First-principles data

Within r2SCAN, La$_{3}$Ir$_{2}$Pd$_{2}$Si$_{4}$ in Immm is found to have an atomic volume of 20 Å³ per atom.